We ran DFT (r2SCAN) on Zr8O2N3 in C2/m, No. 12 and found that its shear modulus is 109 GPa and its Young's modulus is 274 GPa.
When Bi3Au2Na3 in Cmcm, No. 63 is calculated with DFT (r2SCAN), the shear modulus is 9 GPa and the Young's modulus is 25 GPa.
When FeVB in Pnma, No. 62 is calculated with DFT (r2SCAN), the shear modulus is 181 GPa and the Young's modulus is 439 GPa.
When SbAsSe3 in Pnma is calculated with r2SCAN+rVV10, the shear modulus is 17 GPa and the Young's modulus is 43 GPa.